When rhombohedral TiFeBiSrO$_6$ [R3, No. 146] is calculated with r2SCAN+U, the magnetic moment per atom is 0.00 μB/atom. We ran r2SCAN+rVV10 on rhombohedral Bi$_4$SnPbLi$_2$Sb$_2$ [R3m, No. 160] and found that its magnetic moment per atom is 0.00 μB/atom. We ran r2SCAN+rVV10 on Hf2AsTe2 [R-3m] and found that its magnetic moment per atom is 0.00 μB/atom. When SnGe4Te5 [Cm] is calculated with r2SCAN+rVV10, the magnetic moment per atom is 0.00 μB/atom. We ran r2SCAN+rVV10 on trigonal Nb$_2$O$_3$F$_3$ [P$\bar{3}$m1, No. 164] and found that its magnetic moment per atom is 0.08 μB/atom. We ran r²SCAN on orthorhombic GaMg$_2$ [Pnnm, No. 58] and found that its magnetic moment per atom is 0.00 μB/atom. We ran PBEsol on BiCuTe2 [R3m] and found that its magnetic moment per atom is 0.00 μB/atom. When cubic Al$_7$Sb$_9$ [F$\bar{4}$3m, No. 216] is calculated with r2SCAN+rVV10, the magnetic moment per atom is 0.00 μB/atom. When SmNiB4 [I4/mmm] is calculated with r²SCAN (remark: 4f moments left out), the magnetic moment per atom is 0.00 μB/atom. We ran r²SCAN on cubic Nb$_7$TaGa$_8$Ba$_{16}$O$_{48}$ [Fm$\bar{3}$m, No. 225] and found that its magnetic moment per atom is 0.00 μB/atom. When triclinic W$_7$Sc$_8$Gd$_8$TeO$_{48}$ [P1, No. 1] is calculated with r²SCAN (remark: the magnetic order is undecided), the magnetic moment per atom is 0.00 μB/atom. We ran r²SCAN on tetragonal Ta$_3$Lu$_2$N$_4$ [I4/mmm, No. 139] and found that its magnetic moment per atom is 0.00 μB/atom. When triclinic Co$_3$CuO$_7$ [P$\bar{1}$, No. 2] is calculated with r²SCAN, the magnetic moment per atom is 0.36 μB/atom. When tetragonal Zr$_7$HfO$_{16}$ [I$\bar{4}$m2, No. 119] is calculated with r²SCAN, the magnetic moment per atom is 0.00 μB/atom. We ran r²SCAN on monoclinic BaZnF$_4$ (barium zinc fluoride) [P2$_1$/c, No. 14] and found that its magnetic moment per atom is 0.00 μB/atom. When tetragonal NbNOF$_6$ [P4$_2$cm, No. 101] is calculated with r2SCAN+rVV10, the magnetic moment per atom is 0.00 μB/atom. When Li15Cu9Ti8Ge4O36 [P-1] is calculated with r2SCAN+U, the magnetic moment per atom is 0.00 μB/atom. When tetragonal TaCu$_2$LiS$_4$ [P$\bar{4}$2m, No. 111] is calculated with HSE06, the magnetic moment per atom is 0.00 μB/atom. When cubic V$_2$TiSc [Fm$\bar{3}$m, No. 225] is calculated with PBEsol, the magnetic moment per atom is 0.00 μB/atom. We ran r²SCAN on tetragonal PdBeO$_2$ [P4$_2$/mmc, No. 131] and found that its magnetic moment per atom is 0.00 μB/atom. We ran HSE06 on trigonal Al$_7$Mg$_4$YC$_8$ [P3m1, No. 156] and found that its magnetic moment per atom is 0.00 μB/atom. We ran r²SCAN on rhombohedral Ru$_3$MoSi$_4$ [R3, No. 146] and found that its magnetic moment per atom is 0.00 μB/atom. When pyrite-type platinum diphosphide [Pa$\bar{3}$, No. 205] is calculated with HSE06, the magnetic moment per atom is 0.00 μB/atom. We ran PBEsol on hexagonal Pt$_3$Zr$_3$Sc$_2$ [P6$_3$/mcm, No. 193] and found that its magnetic moment per atom is 0.00 μB/atom. When Au4Ge3 [I41/amd] is calculated with r²SCAN, the magnetic moment per atom is 0.00 μB/atom. When triclinic Al$_4$Na$_2$O$_7$ [P$\bar{1}$, No. 2] is calculated with PBEsol, the magnetic moment per atom is 0.00 μB/atom. When triclinic Ge$_4$MoO$_{11}$ [P$\bar{1}$, No. 2] is calculated with r²SCAN, the magnetic moment per atom is 0.00 μB/atom. When tetragonal W$_{12}$Si$_{23}$Bi$_4$As [P4/nmm, No. 129] is calculated with r²SCAN, the magnetic moment per atom is 0.00 μB/atom. When monoclinic AuBa$_2$O$_3$ [C2/m, No. 12] is calculated with r2SCAN+rVV10, the magnetic moment per atom is 0.00 μB/atom. When rhombohedral Cd$_3$Cu$_6$Sb$_4$S$_{12}$ [R3, No. 146] is calculated with HSE06, the magnetic moment per atom is 0.00 μB/atom. We ran r²SCAN on trigonal Cd$_2$YNaS$_4$ [P$\bar{3}$m1, No. 164] and found that its magnetic moment per atom is 0.00 μB/atom. When Ba7SrBi4Al4O24 [P-43m] is calculated with r²SCAN, the magnetic moment per atom is 0.00 μB/atom.